gaseous Rh(C5Me5), name: (pentamethylcyclopentadienyl)rhodium
functional: G0W0@ωB97X-D3(BJ)//ωB97X-D3(BJ)
remark: not checked against measurements
electron binding energy of occupied level 1, numbered downward from the highest with degenerate levels taken together: 5.8 eV
electron binding energy of occupied level 2, numbered downward from the highest with degenerate levels taken together: 6.9 eV
electron binding energy of occupied level 3, numbered downward from the highest with degenerate levels taken together: 7.4 eV
electron binding energy of occupied level 4, numbered downward from the highest with degenerate levels taken together: 7.7 eV
electron binding energy of occupied level 5, numbered downward from the highest with degenerate levels taken together: 8.0 eV
electron binding energy of occupied level 6, numbered downward from the highest with degenerate levels taken together: 8.2 eV

HfZrO4 in Pc, Pt on Hf's site, polar orthorhombic phase, Hf and Zr in alternate (001) planes, charge -1, spin 1/2, about C1 symmetry, nucleus: O with 2 Zr at 1.99 to 2.09 Å and 1 Pt at 2.20 Å, 2.2 Å from the atom with the most spin
functional: HSE
local p-channel spin population (PAW-sphere projection): 0.166 electrons

monoclinic zirconium oxide in P21/c, No. 14, N on the O site, O site, CN = 3 (Zr), d_avg = 2.09 Å, M = 1 μB (q = 0), 0 μB (q = -1), metastable at q = -1
functional: HISS
remark: one charge is never the lowest (negative U); the host also self-traps holes; such barriers missed their lab check, and real ones can be far lower
height of the crossing point above the initial-state minimum in the configuration coordinate diagram, hole capture at q = -1: 0.44 eV
Marcus activation energy for hole capture by the defect in charge state -1: 0.43 eV

O vacancy near the interface of amorphous Al2O3 on one-layer MoS2, 3-coordinate site (bonded to Al) in a-Al2O3, 3.8 Å away from interface 2, electron chemical potential at the single-layer MoS2 VBM, O2 molecules as reservoir
functional: r2SCAN+rVV10
remark: one site in one model; a nearby site is lower; a lower state of another sort isn't counted; not converged with the cell's size; a lower structure may be missing; not checked against measurements
formation energy for a defect charge of +2: 2.97 eV

bare Mo(110), band of the antisymmetric deformation of CH3 bonded to C (8 modes per cell) at the reacting site after the step SiH3(NiPr2) → SiH3* + NiPr2*, 1.1 nm² cell
functional: rev-vdW-DF2
remark: such values missed their lab check in r2SCAN+rVV10; the product may have lower forms
ω_harm (intensity-weighted mean): 1436 cm^-1

gas-phase reaction between MoI4 and SiF2 yielding the insertion product Mo(SiF2I)I3
functional: ωB97X-D3(BJ)
length of the first reactant's molybdenum–iodine bond undergoing reaction: 2.53 Å
Mo-I Mayer BO (reacting bond, reactant 1): 1.28
Hirshfeld charge q_Mo in reactant 1: 0.34 e

the aqueous cleavage of the Si-O bond of Si(OH)2-O in the ring Si(OH)2O(SiH2O)3 (a cluster model of SiO2) by two HF, 3 further explicit waters, etchant at 1 mol/L, its parts already together, associative path
functional: ωB97M-V/C-PCM//B3LYP-D4
remark: this method missed its lab check
relative Gibbs energy of the pre-reactive complex (25 °C, separated reactants as zero): 36.3 kJ/mol
first transition-state free energy referenced to the reactants at infinite separation (silicon–fluorine bond formation, 25 °C): 60.4 kJ/mol
relative Gibbs energy of intermediate 1 (adduct, 25 °C, separated reactants = 0): 57.7 kJ/mol
relative free energy at 25 °C of the adduct formed as the second intermediate, with the sum of the isolated reactants set to zero: 22.6 kJ/mol
Gibbs free energy of the third transition state (Si–O cleavage with 4 H transfers) relative to the separated reactants at 25 °C: 63.4 kJ/mol
Gibbs free energy of the product complex relative to the separated reactants at 25 °C: 12.1 kJ/mol

bare (111)-oriented rhodium surface, surface Rh atom (bonded to 9 Rh, and to O of the adsorbate; 0.1 Å above the adsorbate-free surface's top heavy atom) beside reacted MoOCl4 (split into Cl2MoO (on Rh) and 2 × Cl (on Rh)), at a coverage of 1.01/nm²
functional: r2SCAN on r2SCAN+rVV10 geometries
remark: other products may be lower
atoms-in-molecules (AIM) charge on Rh in the ground state: 0.10 e
Bader charge of Rh with the core hole (hole charge included): -0.03 e

the reaction Ru(C2H5)Cp(CO)2* + O* → Ru(CH3CH)Cp(CO)2* + OH* on Ru(10-15) precovered with 5.9 O per nm², 1.69 nm² cell
functional: rev-vdW-DF2
remark: this method missed its lab check on clean surfaces' barriers; the layer rearranges into a higher form than its reference, and a lower one may exist; the search may have missed a lower arrangement of the layer
reaction barrier referenced to the separately adsorbed reactants: 1.24 eV

hexagonal germanium oxide, N-N pair (N_O–N_O), charge -1, spin 1/2, about C1 symmetry, nucleus: Ge with 1 N at 1.75 Å and 3 O at 1.77 to 1.79 Å, 4.39 Å from the atom with the most spin
functional: PBEsol on HSE06 geometries
remark: this charge is never the stable one
CQ(⁷³Ge): 51.7 MHz
Voronoi atomic spin population ρ: 0.014 electrons

rhenium in P63/mmc, No. 194, Cd dissolved
functional: PBEsol on r2SCAN geometries
remark: the same calculation in r2SCAN missed its lab check on differences between solutes
equilibrium vacancy-mechanism diffusion activation energy Q, measured from its lowest-energy site: 4.98 eV

aluminium nitride, Li on the Al site, charge -1, spin 1/2, about C3v symmetry, nucleus: Al with 4 N at 1.87 to 1.91 Å, 1.89 Å from the atom with the most spin, mean of 3 alike
functional: DD-PBE0 on HSE06 geometries
²⁷Al quadrupolar coupling constant: 5.51 MHz
Voronoi atomic spin population ρ: -0.003 electrons

amorphous In-Zn oxide (In:Zn = 1:2), Zn atom (bonded to 4 O; 3.41 Å from the defect) at interstitial H (charge -1; as H on metal; nearest metals Zn at 1.9 Å, In at 1.9 Å, Zn at 1.9 Å, Zn at 3.2 Å and Zn at 3.2 Å)
functional: LAK on r2SCAN geometries
remark: such values missed their lab check; a learned potential made the glass; usually not the lowest form at this charge; includes a lasting rearrangement of the glass; the sign means little, as η is near 1
zinc-67 quadrupolar coupling C_Q: 16.2 MHz

F-covered Ag(111) at a coverage of 6.9 F atoms/nm², starting from the clean surface, A = 0.86 nm² per surface cell
functional: r2SCAN+rVV10
remark: from a provisional projection
⟨ICOHP⟩ of intact Ag–Ag back bonds, before modification, surface Ag sites taking up 1 added F: -0.62 eV
mean ICOHP of the intact Ag–Ag back bonds after modification, for surface Ag bonded to 1 added F: -0.60 eV

scandium trialuminide in Pm-3m, No. 221, random distribution of Zn on the Al sublattice, 2.9 defects per 100 lattice sites, i.e. 4% of the Al sublattice
functional: r2SCAN on PBEsol geometries
N(EF): 0.29 states/(eV atom)

diamond C(111):H surface (one H per top-layer C), band of the C-H stretch of CH bonded to three C (the higher in wavenumber of 2 such; 3 modes per cell) at the reacting site after the step C-H* + Hf(NMe2)4 → C-Hf(NMe2)3* + HNMe2, A_cell = 0.9 nm²
functional: GGA-PBEsol
remark: not checked against measurements; the product may have lower forms; rough, from few k-points
total in-plane IR intensity per cell (both components added): 3.6 km/mol

rutile titania in P42/mnm, No. 136, Cr on the Ti site, charge +1, spin 1/2, about C1 symmetry, nucleus: Ti with 6 O at 1.90 to 2.01 Å, 2.94 Å from the atom with the most spin
functional: PBEsol on HSE06 geometries
Voronoi atomic spin population ρ: 0.009 electrons

α-AlF3 (11-20) surface, reaction Al(NH3)* + NH3(g) → Al(NH3)2* at a top Al atom (originally bonded to 5 F), A = 1.39 nm² per surface cell
functional: HSE06-D3(BJ)//r2SCAN+rVV10
remark: not checked against measurements; a state may be metastable
ΔE_rxn for the ligand-uptake step: -1.37 eV

isolated slab with 6 metal-atom layers built from bulk ferroelectric Pca21 HfO2 in the (010) orientation, c as the polar axis, 1 O removed from each side per 26 Å² cell, 2 F added for every O removed
functional: r2SCAN+rVV10
remark: not checked against measurements; the bare film is only metastable
oxygen-to-fluorine substitution energy of the bare film per O replaced by 2 F (reactant HF, byproduct H2O, negative if favorable): -2.786 eV
ionisation energy minus that of the adsorbate-free film (taken from the bulk valence band edge, mean of both sides): 1.24 eV

low-density non-crystalline InGaZnO4 (mass density 5.53 g/cm³), Ga atom (bonded to 4 O; 2.65 Å from the defect) at interstitial H (charge -1; as H on metal; nearest metals Ga at 1.5 Å, Ga at 2.7 Å, Ga at 2.8 Å, Ga at 3.2 Å and Zn at 3.3 Å)
functional: HSE06 on r2SCAN geometries
remark: such values missed their lab check; a learned potential made the glass; usually not the lowest form at this charge; includes a lasting rearrangement of the glass
⁷¹Ga quadrupole coupling C_Q (eQV_zz/h): -22.3 MHz

bare (111) slab of bixbyite-phase In2O3, surface In atom (bonded to 5 O, and to S of the adsorbate; 0.8 Å below the adsorbate-free surface's top heavy atom; one of 2 alike) beside reacted H2S (split into SH (on In) and H (on O)), at a coverage of 0.56/nm²
functional: r2SCAN on r2SCAN+rVV10 geometries
remark: other products may be lower
atoms-in-molecules (AIM) charge on In in the ground state: 1.86 e
Bader charge of In with the core hole (hole charge included): 2.26 e

Cl on O's site in amorphous In-Ga oxide (In:Ga = 1:2), at an O site originally bonded to Ga at 1.83 Å, In at 2.06 Å, In at 2.15 Å
functional: r²SCAN
remark: a learned potential made the glass; not checked against measurements; one site in one model
Fermi level, counted upwards from the conduction band minimum, at which the ion takes two electrons and parts into a neutral O vacancy and a distant ion (charge +1): 0.46 eV

gadolinium-doped HfO2 in the polar Pca2_1 phase, Gd on 6.25% of cation sites with compensating V_O on 1.56% of O sites, Hf30Gd2O63 SQS supercell, one configuration, matched to the polar phase's (111) plane at +2% biaxial strain, own lowest-energy orientation
functional: r2SCAN+rVV10
remark: not checked against measurements
total energy difference with respect to the Pca2_1 ferroelectric film: 0.0 meV per formula unit

the reaction Ru(chd)* → Ru* + chd* on Al/Ru-terminated RuAl(110), chd: 1,3-cyclohexadiene
functional: harmonic transition-state theory on rev-vdW-DF2
remark: this method missed its lab check on barriers
log10(kf/s⁻¹) at 200 °C: 3.0
log10(kf/s⁻¹) at 300 °C: 4.6
log10(kf/s⁻¹) at 400 °C: 5.7
log10 kb (s⁻¹ per site, unit coverages) at 300 °C: 7.1